Simulation summary

At the r²SCAN+rVV10 level, BiRhTe2 (bismuth rhodium telluride) (space group P21/m) shows a ΔEf of -0.28 eV/atom.
In the lab, Cs2NpBr6 (Fm-3m) shows a formation enthalpy of -1682.3 kJ/mol (298.15 K). According to r²SCAN+rVV10, Cs2NpBr6 (cesium neptunium bromide) (space group Fm-3m) has a ΔEf of -1.94 eV/atom.
At the DFT-r2SCAN level, BaCaSiO4 (space group P3m1) shows a ΔEf of -3.25 eV/atom.
At the DFT-HSE06 level, Ba3Tm2S6 (barium thulium sulfide) (space group I4/mmm) shows a ΔEf of -2.27 eV/atom.
At the DFT-r2SCAN level, ReCoNi4 intermetallic (space group P-6) shows a ΔEf of 0.07 eV/atom.
At the DFT-r2SCAN level, RuZn3 intermetallic (space group Pm-3m) shows a ΔEf of -0.17 eV/atom.
At the DFT-r2SCAN level, KCoS2 (space group Cmcm) shows a ΔEf of -0.78 eV/atom.
According to DFT-r2SCAN, LaNi4Ga2As2 (lanthanum nickel gallium arsenide) (space group I4/mmm) has a ΔEf of -0.63 eV/atom.
At the DFT-HSE06 level, Lu2BiO2 (lutetium bismuth oxide) (space group P-3m1) shows a ΔEf of -2.64 eV/atom.
At the DFT-HSE06 level, YCd4O(BO3)3 (space group Cm) shows a ΔEf of -2.11 eV/atom.
At the DFT-r2SCAN level, CeYGa4 intermetallic (space group P6/mmm) shows a ΔEf of -0.75 eV/atom.
According to DFT-r2SCAN, Zr4PtSi4 (zirconium platinum silicide) (space group C2/m) has a ΔEf of -1.03 eV/atom.
According to DFT-HSE06, Rb2PtO2 (rubidium platinum oxide) (space group Immm) has a ΔEf of -1.00 eV/atom.
At the DFT-r2SCAN level, CsIr2SbAs (space group P4/nmm) shows a ΔEf of -0.47 eV/atom.
According to DFT-HSE06, Ba3PtC2 (barium platinum carbide) (space group R-3) has a ΔEf of -0.20 eV/atom.
According to DFT-r2SCAN, RbNi2S2 (rubidium nickel sulfide) (space group I4/mmm) has a ΔEf of -0.73 eV/atom.
At the DFT-r2SCAN level, RbZn2P3 (rubidium zinc phosphide) (space group Imm2) shows a ΔEf of -0.23 eV/atom.
At the DFT-PBE level, Pr2SnS5 (praseodymium tin sulfide) (space group Pbam) shows a ΔEf of -1.44 eV/atom.
According to DFT-r2SCAN, Pb2LuSbO6 (space group R-3) has a ΔEf of -2.06 eV/atom.
According to DFT-HSE06, thortveitite-type scandium disilicate has a ΔEf of -3.33 eV/atom.
According to r²SCAN+U, FeOsO4 (iron osmium oxide) (space group P21212) has a ΔEf of -1.43 eV/atom.
At the r²SCAN+rVV10 level, RbCuMn3Te4 (space group Imm2) shows a ΔEf of -0.59 eV/atom.
According to DFT-PBE, cubic CsSrCl3 (space group Pm-3m) has a ΔEf of -2.34 eV/atom.
According to DFT-r2SCAN, Li4CrTiO6 (space group C2) has a ΔEf of -2.56 eV/atom.